First-principles data

At the DFT-r2SCAN level, Y2Sc3 in I4/mmm shows an unscreened plasma energy of the conduction electrons of 2.05 eV, a smallest principal value of unscreened ħω_p of 1.48 eV, a lowest volume plasmon energy Ep of 12.35 eV, a −ε′/ε″ (633 nm) of 0.33, a percentage of solar radiation absorbed by an opaque slab of 45 % and a luminous transmittance T_lum for a 10 nm thin film of 36 %.
At the DFT-r2SCAN level, Nb2AlB6 in P6/mmm shows an unscreened plasma energy of the conduction electrons of 5.67 eV, a smallest principal value of unscreened ħω_p of 4.96 eV, a percentage of solar radiation absorbed by an opaque slab of 41 %, a luminous transmittance T_lum for a 10 nm thin film of 20 %, a hyperbolic bandwidth of 0.00 eV and a mean imaginary dielectric constant ε₂ due to interband transitions at wavelengths of 800 to 2500 nm of 23.
According to DFT-r2SCAN, Y5RhIn2 in Pbam has an unscreened plasma energy of the conduction electrons of 1.97 eV, a smallest principal value of unscreened ħω_p of 1.83 eV, a lowest volume plasmon energy Ep of 12.20 eV, a −ε′/ε″ (633 nm) of 0.22, a percentage of solar radiation absorbed by an opaque slab of 46 % and a luminous transmittance T_lum for a 10 nm thin film of 34 %.
According to DFT-r2SCAN, Pd4AgAu3 in P2/m has an unscreened plasma energy of the conduction electrons of 5.37 eV, a smallest principal value of unscreened ħω_p of 5.06 eV, a lowest volume plasmon energy Ep of 23.24 eV, a −ε′/ε″ (633 nm) of 0.52, a percentage of solar radiation absorbed by an opaque slab of 33 % and a luminous transmittance T_lum for a 10 nm thin film of 27 %.
According to DFT-r2SCAN, Ti3TaCo2 in P4/mmm has an unscreened plasma energy of the conduction electrons of 3.89 eV, a smallest principal value of unscreened ħω_p of 2.72 eV, a lowest volume plasmon energy Ep of 17.45 eV, a percentage of solar radiation absorbed by an opaque slab of 42 %, a luminous transmittance T_lum for a 10 nm thin film of 21 % and a hyperbolic bandwidth of 0.00 eV.
At the DFT-r2SCAN level, LaIr2Sn2 in P21/m shows an unscreened plasma energy of the conduction electrons of 3.36 eV, a smallest principal value of unscreened ħω_p of 2.00 eV, a lowest volume plasmon energy Ep of 13.72 eV, a −ε′/ε″ (633 nm) of 0.24, a percentage of solar radiation absorbed by an opaque slab of 43 % and a luminous transmittance T_lum for a 10 nm thin film of 32 %.
At the DFT-r2SCAN level, face-centered cubic elemental rubidium shows an unscreened plasma energy of the conduction electrons of 3.82 eV, a lowest volume plasmon energy Ep of 3.40 eV, a threshold photon energy ħω_ib for interband absorption of 17.38 eV, a width of the transparency window above the plasmon of 13.98 eV, a −ε′/ε″ (633 nm) of 5.9 and a percentage of solar radiation absorbed by an opaque slab of 17 %. Experiment gives Rb (Im-3m) a plasma energy of 3.65 eV (from optical plasma edge, core polarisation neglected).
At the DFT-r2SCAN level, LaIrCd in Cmcm shows an unscreened plasma energy of the conduction electrons of 3.84 eV, a smallest principal value of unscreened ħω_p of 2.36 eV, a lowest volume plasmon energy Ep of 11.48 eV, a percentage of solar radiation absorbed by an opaque slab of 42 %, a luminous transmittance T_lum for a 10 nm thin film of 22 % and a hyperbolic bandwidth of 0.00 eV.
According to DFT-r2SCAN, Au4GaSn in C2/m has an unscreened plasma energy of the conduction electrons of 7.62 eV, a smallest principal value of unscreened ħω_p of 6.22 eV, a lowest volume plasmon energy Ep of 10.51 eV, a −ε′/ε″ (633 nm) of 0.81, a percentage of solar radiation absorbed by an opaque slab of 24 % and a luminous transmittance T_lum for a 10 nm thin film of 25 %.
According to DFT-r2SCAN, Fe3Ni in Immm has an unscreened plasma energy of the conduction electrons of 6.90 eV, a smallest principal value of unscreened ħω_p of 6.68 eV, a lowest volume plasmon energy Ep of 8.74 eV, a −ε′/ε″ (633 nm) of 0.32, a percentage of solar radiation absorbed by an opaque slab of 34 % and a luminous transmittance T_lum for a 10 nm thin film of 27 %.
At the DFT-r2SCAN level, BaY5Ag6 in Cmmm shows an unscreened plasma energy of the conduction electrons of 3.85 eV, a smallest principal value of unscreened ħω_p of 3.70 eV, a lowest volume plasmon energy Ep of 10.94 eV, a −ε′/ε″ (633 nm) of 0.42, a percentage of solar radiation absorbed by an opaque slab of 40 % and a luminous transmittance T_lum for a 10 nm thin film of 52 %.
According to DFT-r2SCAN, Y2Pd3CuGa4 in P-4m2 has an unscreened plasma energy of the conduction electrons of 5.36 eV, a smallest principal value of unscreened ħω_p of 4.31 eV, a lowest volume plasmon energy Ep of 13.53 eV, a −ε′/ε″ (633 nm) of 1.2, a percentage of solar radiation absorbed by an opaque slab of 30 % and a luminous transmittance T_lum for a 10 nm thin film of 43 %.
According to DFT-r2SCAN, Sr3In8Ge3 in Immm has an unscreened plasma energy of the conduction electrons of 3.61 eV, a smallest principal value of unscreened ħω_p of 3.03 eV, a lowest volume plasmon energy Ep of 11.60 eV, a −ε′/ε″ (633 nm) of 0.36, a percentage of solar radiation absorbed by an opaque slab of 32 % and a luminous transmittance T_lum for a 10 nm thin film of 17 %.
At the r2SCAN+rVV10 level, Y2Ru in I4/mmm shows an unscreened plasma energy of the conduction electrons of 3.65 eV, a smallest principal value of unscreened ħω_p of 3.09 eV, a lowest volume plasmon energy Ep of 12.39 eV, a −ε′/ε″ (633 nm) of 0.06, a percentage of solar radiation absorbed by an opaque slab of 46 % and a luminous transmittance T_lum for a 10 nm thin film of 31 %.
According to DFT-r2SCAN, Mg2AlSi2 in P-1 has an unscreened plasma energy of the conduction electrons of 4.83 eV, a smallest principal value of unscreened ħω_p of 3.76 eV, a lowest volume plasmon energy Ep of 15.16 eV, a percentage of solar radiation absorbed by an opaque slab of 40 %, a luminous transmittance T_lum for a 10 nm thin film of 15 % and a hyperbolic bandwidth of 0.00 eV.
According to DFT-r2SCAN, VPt3 in Pm-3m has an unscreened plasma energy of the conduction electrons of 4.69 eV, a percentage of solar radiation absorbed by an opaque slab of 36 %, a luminous transmittance T_lum for a 10 nm thin film of 10 % and a mean imaginary dielectric constant ε₂ due to interband transitions at wavelengths of 800 to 2500 nm of 42.
At the DFT-r2SCAN level, ordered La3In0.5Ga0.5 in P4/mmm shows an unscreened plasma energy of the conduction electrons of 3.61 eV, a lowest volume plasmon energy Ep of 9.90 eV, a −ε′/ε″ (633 nm) of 0.43, a percentage of solar radiation absorbed by an opaque slab of 33 %, a luminous transmittance T_lum for a 10 nm thin film of 19 % and a hyperbolic bandwidth of 0.00 eV.
At the DFT-r2SCAN level, Mg2Pt5CuB2 in P4/mbm shows an unscreened plasma energy of the conduction electrons of 4.12 eV, a smallest principal value of unscreened ħω_p of 2.63 eV, a lowest volume plasmon energy Ep of 15.56 eV, a −ε′/ε″ (633 nm) of 0.11, a percentage of solar radiation absorbed by an opaque slab of 39 % and a luminous transmittance T_lum for a 10 nm thin film of 25 %.
According to DFT-r2SCAN, TaCrIr2 in I4/mmm has an unscreened plasma energy of the conduction electrons of 3.54 eV, a lowest volume plasmon energy Ep of 9.21 eV, a percentage of solar radiation absorbed by an opaque slab of 41 %, a luminous transmittance T_lum for a 10 nm thin film of 15 % and a mean imaginary dielectric constant ε₂ due to interband transitions at wavelengths of 800 to 2500 nm of 43.
At the DFT-r2SCAN level, MgZr2Au2 in P4/mbm shows an unscreened plasma energy of the conduction electrons of 3.29 eV, a smallest principal value of unscreened ħω_p of 2.54 eV, a lowest volume plasmon energy Ep of 13.38 eV, a −ε′/ε″ (633 nm) of 0.17, a percentage of solar radiation absorbed by an opaque slab of 41 % and a luminous transmittance T_lum for a 10 nm thin film of 26 %.
At the DFT-r2SCAN level, LaNiGa in C2/m shows an unscreened plasma energy of the conduction electrons of 3.21 eV, a smallest principal value of unscreened ħω_p of 2.74 eV, a lowest volume plasmon energy Ep of 12.84 eV, a percentage of solar radiation absorbed by an opaque slab of 43 %, a luminous transmittance T_lum for a 10 nm thin film of 25 % and a hyperbolic bandwidth of 0.00 eV.
At the DFT-r2SCAN level, Ta2WBe2 in P4/mbm shows an unscreened plasma energy of the conduction electrons of 4.66 eV, a smallest principal value of unscreened ħω_p of 4.01 eV, a lowest volume plasmon energy Ep of 21.98 eV, a percentage of solar radiation absorbed by an opaque slab of 44 %, a luminous transmittance T_lum for a 10 nm thin film of 27 % and a hyperbolic bandwidth of 0.00 eV.
At the DFT-r2SCAN level, Pt6CuAl5 in Immm shows an unscreened plasma energy of the conduction electrons of 5.59 eV, a smallest principal value of unscreened ħω_p of 4.87 eV, a lowest volume plasmon energy Ep of 19.77 eV, a −ε′/ε″ (633 nm) of 0.17, a percentage of solar radiation absorbed by an opaque slab of 38 % and a luminous transmittance T_lum for a 10 nm thin film of 37 %.
According to DFT-r2SCAN, LaNiRhSbAs in P4/nmm has an unscreened plasma energy of the conduction electrons of 2.85 eV, a smallest principal value of unscreened ħω_p of 2.11 eV, a lowest volume plasmon energy Ep of 16.01 eV, a percentage of solar radiation absorbed by an opaque slab of 46 %, a luminous transmittance T_lum for a 10 nm thin film of 27 % and a hyperbolic bandwidth of 0.00 eV.